Simulation summary

When the recoil ejection of Si from the surface of Si(111), with one Cl on each top Si atom (kick along the outward normal to the Si atom, which has 4 Si-Si bonds to the surface and lies 2.83 Å below the highest atom, 1.15 nm² cell at 0 K, one trajectory after a recoil of 14.1 eV) is calculated with r²SCAN molecular dynamics, the restoring force on Si at 5.56 fs is 3.52 eV/Å, the restoring force on Si at 11.5 fs is 3.23 eV/Å, the restoring force on Si at 16.82 fs is 4.06 eV/Å, the restoring force on Si at 23.93 fs is 4.05 eV/Å, the restoring force on Si at 32.14 fs is 2.00 eV/Å and the restoring force on Si at 39.62 fs is 0.94 eV/Å.